First-principles data

When Al7P2As3Bi2 (space group R3m) is calculated with SevenNet-0 (machine-learned potential), the V/N is 24.9 Å3/atom.